{"formula": "La2ZnBi4", "sg": "P-4m2", "case": "(112) surface", "xc": "r2SCAN+rVV10", "surface energy per unit area [J/m^2]": 0.81}
{"formula": "B6Nb2Ti3", "sg": "Cmmm, orthorhombic", "case": "(010) slab", "xc": "DFT (r2SCAN)", "surface energy per unit area [J/m^2]": 2.88}
{"formula": "W3I7", "sg": "C2/c", "case": "(010) surface", "xc": "DFT (r2SCAN)", "surface energy per unit area [J/m^2]": 0.03}
{"formula": "yttrium pentaphosphide (YP5)", "sg": "P21/m, monoclinic", "case": "(100) slab", "xc": "DFT (r2SCAN)", "surface energy per unit area [J/m^2]": 0.73}